[ωB97X-D3(BJ)] gaseous CH2CHO, name: vinoxy radical: net charge on the CH2 group from Hirshfeld population analysis = 0.11 e, net charge on the CH group from Hirshfeld population analysis = 0.13 e, q_Hirshfeld(O) = -0.23 e, Hirshfeld spin density on the CH2 group = 0.69, Hirshfeld spin density on the CH group = 0.02, Hirshfeld spin density on O = 0.30